According to DFT-PBEsol, ordered Cs$_{0.5}$K$_{0.5}$GeBr$_{3}$ in Pm, monoclinic (-2% uniaxial strain along [100]) has a theoretical band gap E$_{g}$ of 2.84 eV.

According to DFT-PBEsol, A-type lanthanum(III) oxide (-4.5% biaxial strain in the (11-20) plane, other dimensions held) has a lowest Γ-point phonon frequency excluding acoustic modes (imaginary reported as negative) of 118.8 1/cm, a ⟨ε$_{∞}$⟩ of 5.038 and a direction-averaged n(0) of 2.245. Experimentally, unstrained La2O3 (P-3m1) has an electronic permittivity of 4 (refractive index squared) and a refractive index of 1.89 (at 2000 nm).

At the HSE06@PBE level, InGaO3 in R3c (-1% biaxial strain in the (10-10) plane) shows a theoretical min. direct gap of 3.429 eV. Experiment gives unstrained InGaO3 (β-Ga2O3 type, C2/m) a band gap of 3.3 eV (approximate).

According to DFT-PBEsol, ZrPtSi in Pnma, orthorhombic (+3% biaxial strain in the (001) plane, other dimensions held) (remark: without LO-TO splitting) has an ω$_{max}$(Γ) of 353 1/cm.